Simulation summary

| Crystal | Space group | System | Method | Remark | log10 of the nitrogen solubility (atoms per host atom) at 100 °C | log10 of the nitrogen solubility (atoms per host atom) at 400 °C | log10 of the nitrogen solubility (atoms per host atom) at 800 °C |
|---|---|---|---|---|---|---|---|
| Ti5Si3 | P6_3/mcm | interstitial N (N(i)), under 1 bar each of NH3 and H2, if no compound forms | r²SCAN+rVV10 on rescaled r²SCAN geometries | not checked against measurements; beyond the dilute limit, so only a formal value | 46.5 | 26.0 | 16.7 |